DFT results

Formula  Symmetry  System  Functional  Result
HfSnTa(110)  No. 139  terminated by HfSn over Ta and, on the other side, terminated by Ta over HfSn  r2SCAN meta-GGA  mean surface energy 1.80 J/m²; mean tensile surface stress averaged over directions 1.7 N/m
Fe3Al2Si4  Cmcm  (001) surface, ending in Si over Si and, on the other side, ending in Al over Fe  r2SCAN meta-GGA  mean surface energy 2.41 J/m²; mean tensile surface stress averaged over directions 2.2 N/m
Fe₃Ga₃Mn₂(100)  No. 47  terminated by Mn₂Fe₂ over FeGa₃ and, on the other side, terminated by FeGa₃ over Mn₂Fe₂  r2SCAN meta-GGA  mean surface energy 1.94 J/m²; mean tensile surface stress averaged over directions 0.9 N/m
AuNi₄Yb(110)  No. 216  terminated by 2 Ni over YbNi₂Au and, on the other side, terminated by YbNi₂Au over 2 Ni  r2SCAN meta-GGA  mean surface energy 1.78 J/m²; mean tensile surface stress averaged over directions 1.5 N/m
LaNiPRhSb(001)  No. 129  terminated by half a plane of La over Rh and, on the other side, terminated by half a plane of La over Sb  r2SCAN meta-GGA  mean surface energy 1.49 J/m²; mean tensile surface stress averaged over directions 0.2 N/m
Cu₂Se₂SiTe₂Zn(001)  No. 5  terminated by half a plane of Zn over Te  r2SCAN meta-GGA  mean surface energy 0.42 J/m²; mean tensile surface stress averaged over directions 0.2 N/m
ordered Cd₀.₁₂₅Zn₀.₈₇₅Se(210)  No. 216  terminated by Se (out of 3 Se) over Se and, on the other side, terminated by 2 Se (out of 3 Se) over 4 Zn  r2SCAN meta-GGA  mean surface energy 0.70 J/m²; filled surface states above valence top 0.97 eV; mean tensile surface stress averaged over directions 0.0 N/m
tetragonal Ru₂Sn₃(100)  -  terminated by Sn over 2 Ru and, on the other side, terminated by Sn over Sn and 2 Ru  r2SCAN meta-GGA  mean surface energy 1.74 J/m²; mean tensile surface stress averaged over directions 2.5 N/m
AlCMn₃(110)  No. 221  terminated by 2 Mn over MnAlC and, on the other side, terminated by MnAlC over 2 Mn  r2SCAN meta-GGA  mean surface energy 2.12 J/m²; mean tensile surface stress averaged over directions 1.6 N/m
gamma-N₃Nb₄(001)  -  terminated by Nb₂N over Nb and, on the other side, terminated by Nb over 2 N  r2SCAN meta-GGA  mean surface energy 1.82 J/m²; mean tensile surface stress averaged over directions 5.6 N/m
CuGe₆Y₂(001)  No. 38  terminated by 2 Ge over 2 Ge and Cu and, on the other side, terminated by Y over Ge  r2SCAN meta-GGA  mean surface energy 1.11 J/m²; mean tensile surface stress averaged over directions 0.5 N/m
Hf4N  Pm-3m  (100) surface, ending in 2 Hf over Hf2N and, on the other side, ending in Hf2N over 2 Hf  r2SCAN meta-GGA  mean surface energy 1.81 J/m²; mean tensile surface stress averaged over directions 3.0 N/m